DFT results

When the loss of one H atom from adsorbed CH₃CH₂CH₃ to the Rh(111) surface, leaving CH₃CH₂CH₂* and H* is calculated with optB88-vdW//rev-vdW-DF2 (remark: the same calculation in rev-vdW-DF2 missed its lab check), the activation energy (E_a) relative to the adsorbed reactant state is 0.72 eV and the transition-state level on the energy profile, with the gas-phase reactant as zero is 0.22 eV. We ran rev-vdW-DF2 on the loss of one Cl atom from adsorbed SiCl₂ to the Ir(111) surface, leaving SiCl* and Cl* (remark: this method missed its lab check) and found that its activation energy (E_a) relative to the adsorbed reactant state is 0.19 eV and its transition-state level on the energy profile, with the gas-phase reactant as zero is -3.35 eV. We ran r²SCAN+rVV10//rev-vdW-DF2 on the reaction RuCp2* → Ru(cyclo[CCHCHCHCH])(Cp)* + H* on Ru(0001) (remark: the same calculation in rev-vdW-DF2 missed its lab check) and found that its activation energy (E_a) relative to the adsorbed reactant state is 0.28 eV and its transition-state level on the energy profile, with the gas-phase reactant as zero is -1.18 eV. We ran RPBE//rev-vdW-DF2 on COOH(ads) → CO(ads) + OH(ads) on Ni(111) and found that its activation energy (E_a) relative to the adsorbed reactant state is 0.42 eV. We ran r²SCAN+rVV10//rev-vdW-DF2 on Rh(CH₃)(CO)₂(a) → Rh(CO)₂(a) + CH₃(a), RhAl(110), Al/Rh termination (remark: the same calculation in rev-vdW-DF2 missed its lab check) and found that its activation energy (E_a) relative to the adsorbed reactant state is 0.41 eV. When the reaction CH3CHOH* → CH2CHOH* + H* on Cu(111) is calculated with RPBE//rev-vdW-DF2, the activation energy (E_a) relative to the adsorbed reactant state is 0.69 eV. When the reaction CHCC* → CCC* + H* on Mo(111) is calculated with r²SCAN+rVV10//rev-vdW-DF2 (remark: the same calculation in rev-vdW-DF2 missed its lab check), the activation energy (E_a) relative to the adsorbed reactant state is 1.25 eV. When PF₂(ads) → PF(ads) + F(ads) on CoAl(110) with mixed Al/Co termination is calculated with r²SCAN+rVV10//rev-vdW-DF2 (remark: the same calculation in rev-vdW-DF2 missed its lab check; the slab's lower magnetic state isn't used), the activation energy (E_a) relative to the adsorbed reactant state is 0.30 eV.